Computed values

Q: What does DFT-r2SCAN give for hexagonal ZrNiAl (No. 190) (remark: metallic, and in good metals electrons carry most of the heat)?
A: The ratio of bulk modulus to shear modulus is 1.97, the longitudinal wave speed cL is 6.34 km/s, the shear wave velocity is 3.49 km/s, the mean acoustic wave velocity is 3.89 km/s, the Debye temperature θD is 461 K and the lower limit of lattice thermal conductivity is 1.2 W/(m·K).

Task: estimate the DFT-r2SCAN result for monoclinic Ag2SeF6 (No. 12).
Answer: electron effective mass mn* (density of states) 1.4 m_0, NC (300 K) 4.2e+19 cm⁻³, spacing of the two lowest CBs 0.77 eV, effective mass of a hole (m*h) 1.8 m_0, valence band DOS mass 2.0 m_0 and effective density of states at the valence band edge at room temperature 7.1e+19 cm⁻³

Task: estimate the r2SCAN+rVV10 result for monoclinic K2La2US6 (No. 12).
Answer: unsigned on-site spin magnetic moment (U, w/ SOC) 1.77 μ_B

Task: estimate the r2SCAN+U+rVV10 result for Cs2HgMnBr6 (Fm-3m).
Answer: energy above hull (E_hull) 24 meV per atom, ρ_calc 5.11 g/cm³ and spin-orbit-corrected formation energy per atom -1.385 eV per atom

Task: estimate the r2SCAN + spin-orbit coupling result for monoclinic Rb4AgI2Br (No. 10).
Answer: magnitude of the valence-band spin splitting 0.00 meV, spin-splitting parameter α of the valence band 0.00 eV Å, CB spin splitting 0.00 meV and spin-splitting parameter α of the conduction band 0.00 eV Å

Q: What does DFT-r2SCAN give for orthorhombic Ni4Cu3Sn (No. 51)?
A: The DOS(EF) is 0.50 per eV per atom.

Task: estimate the DFT-r2SCAN result for monoclinic AgCr2S4 (No. 12) (remark: elastically unstable).
Answer: elastic modulus c11 65.1 GPa, elastic modulus c12 42.6 GPa, elastic modulus c13 53.7 GPa, elastic modulus c22 132 GPa, elastic modulus c23 55.9 GPa and elastic modulus c33 117 GPa

Q: What does r2SCAN+rVV10 give for triclinic C11H7Co2N3O7 (No. 2)?
A: The Bader partial charge averaged over Co sites is 1.43 e, the Bader partial charge averaged over C sites is 0.65 e, the Bader partial charge averaged over O sites is -1.26 e, the Bader partial charge averaged over N sites is -1.00 e and the Bader partial charge averaged over H sites is 0.25 e.

Task: estimate the r2SCAN+rVV10 shifted to the HSE06 gap result for monoclinic C6H8Cl2N4 (No. 15).
Answer: n∞ 1.74, ε∞ 3.03, refractive index n (λ = 589 nm) 1.78, optical birefringence (λ → ∞) 0.354, Δn at 589 nm 0.386 and νd 31

Task: estimate the DFT-r2SCAN result for monoclinic CrMnSi2 (No. 4).
Answer: elastic modulus c11 395 GPa, elastic modulus c12 104 GPa, elastic modulus c13 99.9 GPa, elastic modulus c22 381 GPa, elastic modulus c23 102 GPa and elastic modulus c33 394 GPa

Task: estimate the DFT-r2SCAN result for orthorhombic Ca2Au3Al5 (No. 36).
Answer: density of states at the Fermi energy including spin-orbit interaction 0.35 per eV per atom

Q: What does DFT-r2SCAN give for orthorhombic SrLaPtAu (No. 38)?
A: The La quadrupolar coupling constant CQ (absolute value) is 25.1 MHz and the maximum lanthanum nuclear quadrupole resonance (NQR) frequency is 5.08 MHz.

Task: estimate the r2SCAN+U shifted to the HSE06 gap result for Ti3O(PO4)3 (P21/m).
Answer: n∞ 1.84, ε∞ 3.38, refractive index n (λ = 589 nm) 1.91, optical birefringence (λ → ∞) 0.023, Δn at 589 nm 0.047 and direct-transition absorption onset at α = 1 × 10⁴ cm⁻¹ 2.28 eV

Task: estimate the DFT-r2SCAN result for C40 NbSi2.
Answer: niobium 4d occupation number per atom 4.6, occupied Nb 4d band centre relative to EF -2.88 eV, silicon 3p occupation number per atom 2.6 and occupied Si 3p band centre relative to EF -4.21 eV

Task: estimate the DFT-r2SCAN result for Y2AgZn3 (Fmmm).
Answer: L* (CIELAB colour) 82, a* value -1, b* coordinate in CIELAB colour space 24 and chroma in the CIE L*a*b* colour space 24

Q: What does DFT-r2SCAN give for tetragonal Fe2Rh5Pd (No. 139)?
A: The iron 3d occupation number per atom is 6.4, the occupied Fe 3d band centre relative to EF is -3.56 eV, the rhodium 4d occupation number per atom is 8.3, the occupied Rh 4d band centre relative to EF is -2.69 eV, the palladium 4d occupation number per atom is 9.2 and the occupied Pd 4d band centre relative to EF is -3.64 eV.

Task: estimate the DFT-r2SCAN result for rhombohedral ScPuSe2 (No. 166).
Answer: hyperbolic bandwidth 0.00 eV and mean ε2 over 800–2500 nm (interband only, no Drude term) 22

Task: estimate the DFT-r2SCAN result for orthorhombic Rh6Zn5B (No. 71).
Answer: volume-specific absorption cross-section σ_abs/V of a small sphere in H₂O (400–700 nm) 18 μm²/μm³ and volume-specific absorption cross-section σ_abs/V of a small sphere in H₂O (700–1350 nm) 7.2 μm²/μm³

Task: estimate the DFT-r2SCAN result for YScPdCu (F-43m).
Answer: copper 3d occupation number per atom 9.7 and occupied Cu 3d band centre relative to EF -3.18 eV

Q: What does DFT-r2SCAN give for VFe2AlB4 (Pmmm)?
A: The Drude plasma energy ħΩ_p is 2.72 eV, the root-mean-square Fermi velocity is 3.37 ×10⁵ m/s, the bulk resistivity × electron mean free path is 24.4 ×10⁻¹⁶ Ω m², the minimum plasma frequency is 0.90 eV, the largest principal plasma frequency is 3.45 eV and the figure of merit ρλ along the optimal transport axis is 16.4 ×10⁻¹⁶ Ω m².

Task: estimate the DFT-r2SCAN result for tetragonal Mg4Au3Ga (No. 123).
Answer: mean Mg Bader volume 5.9 Å^3, mean Au Bader volume 30.0 Å^3 and mean Ga Bader volume 28.7 Å^3

Task: estimate the DFT-r2SCAN result for rhombohedral Sc4Pt3 (No. 166).
Answer: reflection dip wavelength λ_dip 410 nm and dip reflectance 25 %

Q: What does DFT-r2SCAN give for tetragonal Li4TcH5 (No. 87)?
A: The r2SCAN gap without SOC is 0.96 eV.

Q: What does DFT-r2SCAN give for MgHfIn (P63/mmc)?
A: The Hf quadrupolar coupling constant CQ (absolute value) is 2684 MHz, the maximum hafnium nuclear quadrupole resonance (NQR) frequency is 575 MHz, the indium electric field gradient (Vzz) is 2.08 ×10²¹ V/m², the asymmetry parameter of the electric field gradient at In is 0.00, the In quadrupolar coupling constant CQ (absolute value) is 38.8 MHz and the maximum indium nuclear quadrupole resonance (NQR) frequency is 6.47 MHz.

Task: estimate the DFT-HSE06 result for triclinic NiTiO3 (No. 1).
Answer: maximum absolute local magnetic moment on Ni (atomic-sphere integration) 1.71 μ_B
Measurements on NiTiO3 (trigonal, R-3) find an ordered moment of 2.2 μB (for Ni, 4.2 K).

Task: estimate the r2SCAN+rVV10 result for triclinic C12H8CuIN4 (No. 2).
Answer: electron effective mass mn* (density of states) 6.7 m_0, NC (300 K) 4.4e+20 cm⁻³, spacing of the two lowest CBs 0.01 eV, effective mass of a hole (m*h) 4.5 m_0, valence band DOS mass 7.9 m_0 and effective density of states at the valence band edge at room temperature 5.6e+20 cm⁻³

Q: What does DFT-r2SCAN give for trigonal LaInGa (No. 156)?
A: The ρλ along the worst axis is 22.5 ×10⁻¹⁶ Ω m².

Q: What does DFT-r2SCAN give for cubic Ba4YNb3O12 (No. 229)?
A: The Bader partial charge averaged over Ba sites is 1.58 e, the Bader partial charge averaged over Y sites is 2.16 e, the Bader partial charge averaged over Nb sites is 2.61 e and the Bader partial charge averaged over O sites is -1.36 e.

Task: estimate the DFT-HSE06 result for trigonal HgScPuO6 (No. 163).
Answer: calculated minimum direct band gap 2.74 eV

Q: What does DFT-r2SCAN give for VNi2 (Cmcm)?
A: The NN V–Ni separation is 2.45 Å and the Ni–Ni nearest-neighbor distance is 2.48 Å.

Task: estimate the DFT-r2SCAN result for monoclinic Sr3Mg7Ge4 (No. 12).
Answer: DOS(EF) 0.28 per eV per atom

Q: What does DFT-r2SCAN give for hexagonal ZrPtAl (No. 189)?
A: The cell volume per atom is 18 A^3/atom.